DFT results

At the DFT-r2SCAN level, Ge$_{3}$N$_{4}$ (space group P6$_{3}$/m) (structure type β-Si$_{3}$N$_{4}$, tensile axis ∥ [2-1-10], other σ$_{ij}$ = 0) shows a shortest Ge-N distance (among the unstrained crystal's neighbours, at the highest stress) of 1.82 Å and a longest Ge-N distance (among the unstrained crystal's neighbours, at the highest stress) of 2.08 Å.